Computed values

When interstitial Zn at the As core of the Frank partial of vacancy type in GaAs (space group F-43m) (Burgers vector 1/3⟨111⟩, line along ⟨110⟩, fault plane (111), lowest core structure found, one defect per 16.0 Å of line) is calculated with DFT (r2SCAN) (remark: this method missed its lab check in Si), the segregation energy to the dislocation with E_F at VBM + 0.09 eV, sign chosen so that positive means attraction is 1.94 eV and the segregation energy to the dislocation with E_F at VBM + 0.85 eV, sign chosen so that positive means attraction is 2.67 eV.
We ran r²SCAN+rVV10 on r²SCAN geometries on cleavage on the (10-11) plane of Mg (space group P63/mmc) (cut between atomic planes 2.02 Å apart) (remark: not checked against measurements) and found that its relaxed cleavage energy (sum over both faces, 1×1 cell) is 1.604 J/m², its unrelaxed work of separation (both surfaces combined) is 1.611 J/m² and its critical stress σ_c for rigid cleavage, estimated at the r²SCAN peak-stress opening is 8.59 GPa.
When gaseous InMe(AsH3) (name: (arsine)(methyl)indium) is calculated with G0W0@ωB97X-D3(BJ)//ωB97X-D3(BJ) (remark: not checked against measurements), the E_B of occupied level 2 (numbered from the HOMO, degenerate levels grouped) is 10.1 eV, the E_B of occupied level 3 (numbered from the HOMO, degenerate levels grouped) is 12.1 eV, the E_B of occupied level 4 (numbered from the HOMO, degenerate levels grouped) is 12.9 eV, the E_B of occupied level 5 (numbered from the HOMO, degenerate levels grouped) is 13.0 eV, the E_B of occupied level 6 (numbered from the HOMO, degenerate levels grouped) is 13.6 eV and the E_B of occupied level 7 (numbered from the HOMO, degenerate levels grouped) is 20.8 eV.
We ran r²SCAN+rVV10 on a single Mg adatom at an A step (with a square microfacet) of Ir(111) and found that its step-foot site energy referenced to the terrace is -1.141 eV.
We ran r²SCAN molecular dynamics on the recoil ejection of F from the surface of Si(111), with one Cl on each top Si atom, then modified (Cl replaced by F: 0.9 per nm²) (kick along the outward normal to the F atom, which has 1 F-Si bond to the surface and lies 0.46 Å below the highest atom, 1.15 nm² cell at 0 K, one trajectory after a recoil of 6.7 eV) and found that its normal component of the F kinetic energy after 6.87 fs is 4.95 eV, its normal component of the F kinetic energy after 15.3 fs is 3.02 eV, its normal component of the F kinetic energy after 24.22 fs is 1.88 eV, its normal component of the F kinetic energy after 37.98 fs is 1.15 eV, its normal component of the F kinetic energy after 55.1 fs is 0.81 eV and its normal component of the F kinetic energy after 71.22 fs is 0.69 eV.
When an unsupported nanowire of diameter 0.61 nm with its axis along [100], made of Ru2Si (space group Pnma, no. 62) (12 atoms per repeat, as Ru8Si4, 300 K, current along the wire) is calculated with DFT (r2SCAN) (remark: not checked against measurements; magnetic here, unlike the bulk, perhaps spuriously; functionals differ widely on its moments; gapped, so only thermal carriers conduct and the value is very unsure), the Sharvin conductance is 0.295 G₀, the ballistic Landauer conductance per cross-sectional area G/A is 0.0770 ×10¹⁵ S/m², the ratio of ballistic conductance per cross-sectional area to that of the bulk is 0.154 and the CRTA conductivity divided by the bulk value at identical τ is 0.0799.
We ran RPBE on rescaled r²SCAN geometries on an unsupported nanowire of diameter 1.28 nm with its axis along [110], made of HfAl3 (space group I4/mmm, no. 139) (D022 structure, 42 atoms per repeat, as Al31Hf11) (remark: not checked against measurements) and found that its per-atom excess energy E_exc vs. bulk (0 K, extra atoms vs. Hf metal) is 0.549 eV per atom and its nominal-area surface energy γ (0 K, excess atoms at the chemical potential of bulk Hf metal) is 1.61 J/m².
We ran LAK on r²SCAN geometries on an O atom (bonded to 2 In and 2 Zn at 1.94 to 2.59 Å) in amorphous In-Ga-Zn oxide (In:Ga:Zn = 2:1:3) (defect-free, quenched sample 5) (remark: such values missed their lab check; a learned potential made the glass) and found that its ¹⁷O quadrupole coupling C_Q (eQV_zz/h) is -1.70 MHz.